{"formula": "lead(IV) sulfide", "sg": "Pa-3", "case": "hole-type charge carriers", "xc": "HSE06 + spin-orbit coupling", "thermopower S with 1e+18 carriers/cm³ at 600 K [uV/K]": 496, "thermopower S with 1e+19 carriers/cm³ at 600 K [uV/K]": 302, "thermopower S with 1e+20 carriers/cm³ at 600 K [uV/K]": 139}
{"formula": "rock-salt lead telluride", "sg": "Fm-3m", "xc": "r²SCAN+rVV10", "one-dimensional rms displacement of Pb atoms at 298 K [Å]": 0.141, "one-dimensional rms displacement of Te atoms at 298 K [Å]": 0.113}
{"formula": "V2O3F", "sg": "Cmcm", "case": "T/K = 600", "xc": "r²SCAN+U", "lattice thermal conductivity along the a axis [W/mK]": 9.4, "lattice contribution to the b-axis thermal conductivity [W/mK]": 7.0, "c-axis phonon thermal conductivity kph [W/mK]": 12}
{"formula": "As8Te9", "sg": "R-3m", "xc": "r²SCAN + spin-orbit coupling", "remark": "The undoped crystal's own electrons and holes change the coefficient by 10 μV/K or more up to 10¹⁹ per cm³ at 300 K, up to 10²⁰ at 600 K and up to 10²⁰ at 900 K, and the second set's often at heavier doping and lower temperature too. Those values, of which some even have their sign reversed, hang on the overlap, and on giving electrons and holes the same relaxation time. r2SCAN can close a real gap. HSE06 gives these bands no gap", "intrinsic carrier conc. (T = 300 K) [cm^-3]": 1.6e+19, "intrinsic carrier conc. (T = 600 K) [cm^-3]": 4.9e+19, "intrinsic carrier conc. (T = 900 K) [cm^-3]": 9.6e+19}
{"formula": "Ba3YInS6", "sg": "R-3c", "case": "T/K = 600", "xc": "r²SCAN+rVV10", "cubic anharmonic force as a percentage of the harmonic force at classical thermal displacements": 25, "four-phonon percentage of the total scattering rate of heat-carrying phonons": 8, "coherence contribution to lattice thermal conductivity in percent": 25}
{"formula": "roquesite (copper indium sulfide)", "observed": "electronic permittivity = 6.3 (chalcopyrite, from refractive index squared)", "xc": "r2SCAN meta-GGA", "temperature derivative of the energy gap at room temperature [meV/K]": -0.13, "ΔEg(ZPR) [meV]": -57, "total bandgap shift (zero-point + thermal) at room temperature [meV]": -75, "change in band gap from 0 to 300 K [meV]": -18, "orientationally averaged clamped-ion permittivity": 9.20}
{"formula": "Ag2RhF8", "sg": "C2/m", "xc": "PBEsol+U", "static k value": 9}
{"formula": "TiGe", "sg": "Pnma", "xc": "r2SCAN meta-GGA", "maximum phonon energy [meV]": 38}
{"formula": "MnIr3", "sg": "Pm-3m", "xc": "r2SCAN meta-GGA", "remark": "without LO-TO splitting", "top zone-centre optical mode [1/cm]": 209}
{"formula": "Bi4MgO8", "sg": "P-1", "xc": "r2SCAN meta-GGA", "remark": "has imaginary modes", "minimum phonon frequency (negative if imaginary) [1/cm]": -28, "maximum phonon frequency [1/cm]": 599, "highest long-wavelength LO phonon frequency ωLO [1/cm]": 599}
{"formula": "scandium oxybromide", "sg": "Pmmn", "case": "T/K = 300", "xc": "r²SCAN+rVV10", "intragranular κ_lat along the a axis (grain size 100 nm) [W/mK]": 7.5, "lattice thermal conductivity along the b axis within a single 100 nm grain [W/mK]": 6.8, "c-axis lattice thermal conductivity of a single 100 nm grain [W/mK]": 0.43}
{"formula": "3R-calcium digermanide", "xc": "r2SCAN meta-GGA", "maximum phonon energy [meV]": 32}